{"formula": "a-SiO2 surface at a coverage of 4.1 F nm⁻²", "case": "etch step (*O)2SiF2 + CF4(g) → (*O)SiF3 + *OCF3 (CF4 breaking the Si-O back bond; once the site has reacted with 1 HF), at the Si that starts bonded to F at 1.56, F at 1.57, O at 1.60 and O at 1.60 Å, whose 1.60 Å bond breaks, 1.45 nm² cell", "xc": "HSE06-D3(BJ)//r²SCAN+rVV10", "remark": "not checked against measurements; one patch of a glass that a learned potential made; one site of one small amorphous model; the surface is metastable, as it has a lower form", "E_ads of the reactant (negative if bound) [eV]": -0.18, "E(product) − E(separated reactants) [eV]": -0.15, "relative energy of the product at the best site found (separated reactants as zero) [eV]": -0.25}